{"formula": "BaSrRuTiO6", "sg": "P42/mmc", "xc": "r²SCAN", "remark": "doubtful", "density of states within about 0.4 eV of the Fermi energy [states/eV per atom]": 0.185, "maximum site-projected spin moment [μB]": 1.094}
{"formula": "tetragonal Li₂HgSiTe₄", "sg": "I4̄2m", "xc": "SevenNet-0 (machine-learned potential)", "second-order elastic constant C44 [GPa]": 9.59, "ν_VRH": 0.340, "polycrystalline longitudinal sound velocity [km s⁻¹]": 2.680, "transverse sound velocity vt of the polycrystalline aggregate [km s⁻¹]": 1.321, "ΘD (elastic) [K]": 140.6}